An O atom (neighbours Ga at 1.83 Å (which has 4 O), Zn at 1.95 Å (4 O), In at 2.08 Å (5 O)) in a-InGaZnO (In:Ga:Zn = 3:1:1) (melt-quench model no. 8, without defects, 1 eV smearing, energy calibration from the experimental ZnO peak position) was studied in r2SCAN with a full core hole (remark: such values missed their lab check; a learned potential made the glass), where its onset of the O K-edge absorption (where the cross-section reaches 0.25 Mb) equals 532.06 eV, its centroid of the O K-edge absorption (over 528 to 548 eV) equals 538.69 eV, its peak energy of the O K-edge absorption (1st of 3 peaks) equals 533.8 eV, its peak energy of the O K-edge absorption (2nd of 3 peaks) equals 535.5 eV and its peak energy of the O K-edge absorption (3rd of 3 peaks) equals 543.9 eV. Within r2SCAN with a full core hole, an O atom (neighbours Ga at 1.88 Å (which has 4 O), In at 2.10 Å (6 O), Zn at 2.22 Å (5 O), In at 2.36 Å (5 O); 2.82 Å from the defect) at an O vacancy (charge +2; the missing O was bonded to 1 In, 1 Ga and 2 Zn; nearest metals In at 2.3 Å, Zn at 2.4 Å, Zn at 2.5 Å, Ga at 2.8 Å and Zn at 3.4 Å) in low-density amorphous InGaZnO4 (5.24 g/cm³) (1 eV broadening, energies calibrated against the measured ZnO peak) (remark: such values missed their lab check; a learned potential made the glass) is found to have an onset of the O K-edge absorption (where the cross-section reaches 0.25 Mb) of 531.36 eV, a centroid of the O K-edge absorption (over 528 to 548 eV) of 538.63 eV, a peak energy of the O K-edge absorption (1st of 3 peaks) of 533.4 eV, a peak energy of the O K-edge absorption (2nd of 3 peaks) of 540.2 eV and a peak energy of the O K-edge absorption (3rd of 3 peaks) of 545.6 eV. Within r2SCAN with half a core hole, an O atom (neighbours Ga at 1.82 Å (which has 4 O), In at 2.15 Å (6 O), In at 2.36 Å (6 O)) in amorphous In-Ga-Zn oxide (In:Ga:Zn = 3:2:1) (defect-free, quenched sample 7, 1 eV broadening, energy scale calibrated to ZnO's measured peak) (remark: such values missed their lab check; a learned potential made the glass) is found to have an onset of the O K-edge absorption (where the cross-section reaches 0.25 Mb) of 531.61 eV, a centroid of the O K-edge absorption (over 528 to 548 eV) of 538.27 eV, a peak energy of the O K-edge absorption (1st of 4 peaks) of 533.7 eV, a peak energy of the O K-edge absorption (2nd of 4 peaks) of 536.6 eV, a peak energy of the O K-edge absorption (3rd of 4 peaks) of 539.1 eV and a peak energy of the O K-edge absorption (4th of 4 peaks) of 546.1 eV. Within r2SCAN with a full core hole, an O atom (neighbours Ga at 1.81 Å (which has 4 O), Ga at 1.86 Å (4 O), Zn at 1.99 Å (4 O)) in non-crystalline Ga-Zn oxide of metal composition Ga:Zn = 2:1 (melt-quench model no. 6, without defects, 1 eV smearing, energy calibration from the experimental ZnO peak position) (remark: such values missed their lab check; a learned potential made the glass) is found to have an onset of the O K-edge absorption (where the cross-section reaches 0.25 Mb) of 532.84 eV, a centroid of the O K-edge absorption (over 528 to 548 eV) of 538.86 eV, a peak energy of the O K-edge absorption (1st of 3 peaks) of 534.5 eV, a peak energy of the O K-edge absorption (2nd of 3 peaks) of 537.4 eV and a peak energy of the O K-edge absorption (3rd of 3 peaks) of 545.7 eV. Within LAK with a full core hole on r2SCAN geometries, an O atom (neighbours Ga at 1.84 Å (which has 4 O), Zn at 1.98 Å (4 O), Ga at 2.01 Å (5 O), Zn at 2.16 Å (5 O)) in a-InGaZnO (In:Ga:Zn = 1:3:2) (melt-quench model no. 6, without defects, 1 eV smearing, energy calibration from the experimental ZnO peak position) (remark: such values missed their lab check; a learned potential made the glass) is found to have an onset of the O K-edge absorption (where the cross-section reaches 0.25 Mb) of 532.84 eV, a centroid of the O K-edge absorption (over 528 to 548 eV) of 538.74 eV, a peak energy of the O K-edge absorption (1st of 3 peaks) of 535.4 eV, a peak energy of the O K-edge absorption (2nd of 3 peaks) of 541.7 eV and a peak energy of the O K-edge absorption (3rd of 3 peaks) of 546.0 eV. Within r2SCAN with half a core hole, an O atom (neighbours Ga at 1.87 Å (which has 4 O), Zn at 1.97 Å (4 O), Zn at 2.05 Å (4 O), Zn at 2.07 Å (4 O)) in non-crystalline Ga-Zn oxide of metal composition Ga:Zn = 1:1 (melt-quench model no. 7, without defects, 1 eV smearing, energy calibration from the experimental ZnO peak position) (remark: such values missed their lab check; a learned potential made the glass) is found to have an onset of the O K-edge absorption (where the cross-section reaches 0.25 Mb) of 532.80 eV, a centroid of the O K-edge absorption (over 528 to 548 eV) of 538.89 eV and a peak energy of the O K-edge absorption (the only peak) of 537.0 eV. Within LAK with a full core hole on r2SCAN geometries, an O atom (neighbours Ga at 1.81 Å (which has 5 O), Ga at 1.91 Å (5 O), Zn at 1.94 Å (5 O)) in a-InGaZnO (In:Ga:Zn = 1:4:1) (melt-quench model no. 4, without defects, 1 eV smearing, energy calibration from the experimental ZnO peak position) (remark: such values missed their lab check; a learned potential made the glass) is found to have an onset of the O K-edge absorption (where the cross-section reaches 0.25 Mb) of 532.57 eV, a centroid of the O K-edge absorption (over 528 to 548 eV) of 538.57 eV, a peak energy of the O K-edge absorption (1st of 3 peaks) of 533.8 eV, a peak energy of the O K-edge absorption (2nd of 3 peaks) of 537.6 eV and a peak energy of the O K-edge absorption (3rd of 3 peaks) of 540.5 eV.